DFT results

crystal  symmetry  functional  result
anti-K2NiF4-type Ca4Sb2O  -  r2SCAN  density ρ 3.90 g/cc; energy above the convex hull of competing phases -71 meV/atom; cohesive energy of the solid 4.18 eV per atom
NaRuO2F2  I-42m, #121  r2SCAN  density ρ 4.34 g/cc; cohesive energy of the solid 4.33 eV per atom
zinc blende lithium iodide  -  r2SCAN  relative energy of the rock-salt structure 22 meV/atom
Ca2AlAsO6  P21/c, #14  r2SCAN  volume 10.1 Å³/atom